formula & space group & method & result \\
\hline
CaNbF₇ & Imma & hybrid DFT (HSE06) & calculated direct band gap 6.10 eV; ρ 2.19 g cm⁻³; energy relative to the most stable decomposition products 32 meV/atom \\
NaAgO & I4/mmm & r²SCAN+rVV10 & net magnetic moment μ 0.00 μ_B/atom \\